DFT results

1. Ti-for-Al substitution at the Σ3 (112)[11̄0] STGB of L1₂-ordered Al₃Sc, solute coverage 0.61 atoms/nm²: r²SCAN nearest-neighbour Ti–Al spacing (minimum) 2.80 angstrom, nearest-neighbour Ti–Sc spacing (minimum) 2.97 angstrom, net Bader charge of the Ti solute atom 0.75 e, normal expansion relative to the clean grain boundary 0.00 angstrom
2. amorphous Ga-Zn oxide (Ga:Zn = 5:1), O atom (neighbours Ga at 1.82 Å (which has 4 O), Ga at 1.84 Å (4 O), Zn at 2.00 Å (4 O)), defect-free, quenched sample 7, 1 eV broadening, energy scale calibrated to ZnO's measured peak: r2SCAN with half a core hole (remark: not checked against measurements; a learned potential made the glass) oxygen K-edge photoabsorption cross section at peak 1 of 2 1.30 Mb, O K-edge XAS peak cross-section (peak 2 of 2) 1.08 Mb
3. reaction CoCp2* → Co(cyclo[CCHCHCHCH])(Cp)* + H* on Co/Si-terminated CoSi(100) precovered with 3.8 I per nm², in-plane cell area 1.56 nm²: harmonic transition-state theory on rev-vdW-DF2 (remark: this method missed its lab check on clean surfaces' barriers; the search may have missed a lower arrangement of the layer; may be too fast, as any rise to the separated fragments isn't counted) log10(kf/s⁻¹) at 200 °C 10.5, log10(kf/s⁻¹) at 300 °C 10.9, log10(kf/s⁻¹) at 400 °C 11.2
4. amorphous InGaZnO_x (In/Ga/Zn molar ratio 3/1/1), O atom (neighbours Ga at 1.81 Å (which has 4 O), Zn at 1.99 Å (4 O), In at 2.17 Å (5 O); 2.47 Å from the defect) at an O vacancy (charge +2; the missing O was bonded to 2 In, 1 Ga and 1 Zn; nearest metals Zn at 2.3 Å, In at 2.5 Å, In at 2.7 Å, Ga at 2.9 Å and In at 3.1 Å): r2SCAN with half a core hole (remark: such values missed their lab check; a learned potential made the glass) O K-edge XAS onset shift vs. the same atom in the defect-free structure 0.02 eV, O K-edge XAS spectral centroid relative to that of the same atom in the absence of the defect -0.11 eV